Computed values

[r2SCAN+D3(BJ)] Y2TiInN (P4/mmm, tetragonal), vanadium-on-Ti substitution, 25% V: electronic DOS in a window of about ±0.4 eV centered on the Fermi energy = 0.430 states/eV per atom, spin polarization P close to the Fermi level = 6.87 %, total magnetization of the cell = 7.689 μB, highest spin magnetic moment among all atomic sites = 2.024 μB
[BEEF-vdW] RhPd4Ni4, film, in (100) orientation,, about 8 Å thick (on the ordered crystal's own axes), with Pt for the outermost Ni: E_vac − E_F = 5.37 eV
[r²SCAN] HfTa5C6 (C2/m), neutral C interstitial, 36-atom cell, from the pure elements: defect formation energy = 5.27 eV
[r²SCAN] YSc2InN4 (Imma, orthorhombic), (110) slab, 11.5 Å film: average distance from each atom to its closest neighbor = 2.254 Å, geometric slab thickness excluding atomic radii = 9.498 Å, shortest interatomic distance = 2.151 Å
[r²SCAN] Mg3Ni2In2 (R-3m, rhombohedral), Ni_{Mg}^{0} center (14-fold site), 28-atom cell: electronic DOS in a window of about ±0.4 eV centered on the Fermi energy = 0.357 states/eV per atom
[Hartree-Fock] CaTi2O4-type magnesium aluminate, Ta_{Mg} center, 1 in 10: total magnetization of the cell = 1 μB, highest spin magnetic moment among all atomic sites = 0.588 μB
[AM05] Ta4Pt5Ge5 (P1, triclinic), Sn_{Ge} center (9-fold site), 1 in 10 (remark: doubtful: it includes the strain energy of another functional's geometry): substitution energy = 0.16 eV
[PET-OMat-S (machine-learned potential)] CrTiZrN3 (I4mm, tetragonal): Hill shear modulus = 123.9 GPa, VRH Young's modulus = 314.1 GPa, second-order elastic constant C11 = 404.6 GPa, second-order elastic constant C12 = 147.4 GPa, second-order elastic constant C13 = 123.9 GPa, second-order elastic constant C33 = 424.8 GPa
[r²SCAN] MnGa3 (P42/mnm, tetragonal): highest spin magnetic moment among all atomic sites = 1.151 μB
[PBEsol+D3] β-TeI (C2/m), neutral I-on-Te antisite (3-fold site), 24-atom cell, I-rich (remark: doubtful: it includes the strain energy of another functional's geometry): defect formation energy = -0.04 eV
[MVS] Ag2In2Sn (P4/mbm, tetragonal), (101) slab, 6.1 Å film: E_vac − E_F = 4.04 eV
[r²SCAN] NbMoNi2Al4 (P-4m2, tetragonal), Va_{Mo}^{0} center, 32-atom cell: electronic DOS in a window of about ±0.4 eV centered on the Fermi energy = 0.779 states/eV per atom